Computed values

At the HSE06 level, Cr₂Mo₂N₃ (chromium molybdenum nitride) (space group P3̄m1, No. 164) shows a calculated band gap Eg of 0.0 eV.
At the r²SCAN level, Ta6Ni7Sn7 (space group R3) shows a V/N of 18 Å^3/atom.
According to r²SCAN, AcMn₂Si₂ (actinium manganese silicide) (space group I4/mmm, No. 139) has a magnetic moment per atom of 0.0 μB/atom.
At the r²SCAN level, Pd13Te3 (space group Fd-3m) shows a formation energy per atom of -0.2 eV atom⁻¹.
At the LDA level, the (111) surface of V-Pt compound VPt₃ (space group Pm3̄m, No. 221) shows a γ_surf of 2.1 J m⁻².
At the r²SCAN+rVV10 level, Cu₂NiWS₅ (copper nickel tungsten sulfide) (space group I4̄2m, No. 121) shows a formation energy per atom of -0.5 eV atom⁻¹.
At the r²SCAN+U level, WMn₂Ba₈Li₂Te₃O₂₄ (space group R3m, No. 160) shows a V/N of 14 Å^3/atom.
At the r²SCAN+U level, the (111) surface of MnFeF₅ (manganese iron fluoride) (space group Cmcm, No. 63) shows a γ_surf of 0.5 J m⁻².
At the r²SCAN level, Bi₆RuO₁₂ (bismuth ruthenium oxide) (space group P1̄, No. 2) shows a formation energy per atom of -1.2 eV atom⁻¹.
According to r²SCAN, Ti₅Si₃ (titanium silicide) (space group I4/mcm, No. 140) has a formation energy per atom of -0.8 eV atom⁻¹. In the lab, Ti5Si3 (P63/mcm) shows a formation enthalpy of -579.8 kJ/mol (298 K).
At the HSE06 level, SbICl2 (space group P-1) shows a calculated minimum direct energy gap of 3.58 eV.
At the r²SCAN+U level, Mn₇Fe₁₆O₃₂ (manganese iron oxide) (space group P1̄, No. 2) shows a magnetic moment per atom of 1.0 μB/atom.